Calculated properties

optB88-vdW//rev-vdW-DF2 run on reaction Rh(MeCp)(chd)* → Rh(cyclo[CH2CHCHCHCHCH])(MeCp)* + H* on Rh(111) precovered with 10.2 H per nm², 1.57 nm² cell, chd: 1,3-cyclohexadiene (remark: the same calculation in rev-vdW-DF2 missed its lab check on clean surfaces' barriers) finished: intrinsic activation energy of the surface step, from the adsorbed reactant = 0.78 eV, TS energy shift, covered minus clean surface, gas-referenced = 0.13 eV
RPBE//rev-vdW-DF2 run on CHCCCHCO(ads) → CHCCCH(ads) + CO(ads) on Ir(100) finished: intrinsic activation energy of the surface step, from the adsorbed reactant = 0.30 eV
optB88-vdW//rev-vdW-DF2 run on reaction Ru(acac)2(CO)2* → Ru(CH3C(O)CC(CH3)O)(acac)(CO)2* + H* on Al-terminated RuAl(100) precovered with 4.3 C2H5 per nm², 1.61 nm² cell, acac: acetylacetonate (remark: the same calculation in rev-vdW-DF2 missed its lab check on clean surfaces' barriers) finished: intrinsic activation energy of the surface step, from the adsorbed reactant = 0.48 eV
r2SCAN+rVV10//rev-vdW-DF2 run on elementary step Ru(CO)4* → Ru(CO)3* + CO* on Ru(0001) at an H precoverage of 9.8 nm⁻², 1.02 nm² of surface per periodic cell (remark: the same calculation in rev-vdW-DF2 missed its lab check on clean surfaces' barriers; a ligand is bound by another atom than usual; it may split as it lands) finished: intrinsic activation energy of the surface step, from the adsorbed reactant = 0.20 eV
optB88-vdW//rev-vdW-DF2 run on the reaction MoF6* → MoF5* + F* on Mo(110) precovered with 10.7 CO per nm², 1.12 nm² cell (remark: the same calculation in rev-vdW-DF2 missed its lab check on clean surfaces' barriers) finished: intrinsic activation energy of the surface step, from the adsorbed reactant = 0.29 eV